Calculated properties

- O vacancy with added 2 F near the interface of SiO2 on the polar faces of 4H-SiC, 0.7 Å into the amorphous SiO2 from interface 2, the C face, (000-1), of 4H-SiC against SiO2: r²SCAN (remark: one site in one model; its depth differs with its charge; not checked against measurements) binding energy (positive if bound) relative to 2 separate atoms of interstitial F 7.3 Å into the 4H-SiC (Fermi level at the CBM of 4H-SiC) 7.43 eV